DFT results

We ran SevenNet-l3i5 (machine-learned potential) on In4GaP4Sb [R3m] and found that its ΔHf is -0.18 eV per atom.
When AsCl5Cs2 [No. 107] is calculated with vdW-DF-cx, the ΔHf is -1.55 eV per atom.
When NiCo2Cd3 [P4/mmm] is calculated with PET-OMat-S (machine-learned potential), the ΔHf is 0.30 eV per atom.
When InPtZn2 [No. 119] is calculated with HSE06, the ΔHf is -0.37 eV per atom.
We ran PBEsol+D3(BJ) on AlAs2Ga2P [No. 44] (remark: doubtful: it includes the strain energy of another functional's geometry) and found that its ΔHf is -0.33 eV per atom.
When Mo3NbTa2 [No. 35] is calculated with SOGGA, the ΔHf is -0.04 eV per atom.
When AlCo3V2 [No. 123] is calculated with r2SCAN+rVV10, the ΔHf is -0.32 eV per atom.
We ran BLYP on VCuGa2 [P4/mmm] and found that its ΔHf is -0.02 eV per atom.
We ran SevenNet-l3i5 (machine-learned potential) on Ag2Al2Ga [No. 164] and found that its ΔHf is 0.02 eV per atom.
We ran r²SCAN on GaHfTa [No. 46] and found that its ΔHf is -0.40 eV per atom.
When CsPSn [No. 160] is calculated with PBEsol+D3, the ΔHf is -0.39 eV per atom.
When CaGe4O9 [No. 5] is calculated with r2SCAN+rVV10, the ΔHf is -2.11 eV per atom.
We ran PBEsol on Al3As2Sb [No. 156] and found that its ΔHf is -0.30 eV per atom.
We ran r2SCAN+rVV10 on Cu2Pt [No. 189] and found that its ΔHf is -0.05 eV per atom.
When Cs2RuZnC6N6 [Fm-3m] is calculated with MACE-MPA-0 (machine-learned potential), the ΔHf is -0.25 eV per atom.
When Pb7Si3 [R3m] is calculated with PBEsol, the ΔHf is 0.42 eV per atom.
When Sr2PdPtGe6 [Amm2] is calculated with optB88-vdW (remark: doubtful: it includes the strain energy of another functional's geometry), the ΔHf is -0.56 eV per atom.
When Ba2CdO6Se [No. 225] is calculated with TM, the ΔHf is -1.89 eV per atom.
We ran MACE-MPA-0 (machine-learned potential) on Au2Cd3Ir [No. 123] (remark: doubtful: it relaxed to a cell whose proportions differ from the given one's by over 8%) and found that its ΔHf is -0.03 eV per atom.
We ran r²SCAN on Cd2GeSe4 [No. 121] and found that its ΔHf is -0.57 eV per atom.
When SbTeY2 [No. 123] is calculated with PBEsol, the ΔHf is -1.34 eV per atom.
We ran BEEF-vdW on AgPt2Ta [No. 139] (remark: doubtful: it includes the strain energy of another functional's geometry) and found that its ΔHf is -0.33 eV per atom.
When AlKSe2 [No. 122] is calculated with LDA, the ΔHf is -1.11 eV per atom.
When Nb2TaMo [C2/m] is calculated with PET-MAD-S 1.6 (machine-learned potential), the ΔHf is -0.04 eV per atom.